DFT results

- alpha-vanadium hemicarbide, neutral Va_C, C-rich: r2SCAN unrelaxed formation energy E_f 2.88 eV, change in net magnetic moment 0.0 μ_B
- defect chalcopyrite zinc aluminum selenide, v_Zn: r²SCAN with HSE06 band edges (-/2-) thermodynamic transition level above the valence band edge 1.49 eV, (-/2-) thermodynamic transition level below the conduction band edge 1.81 eV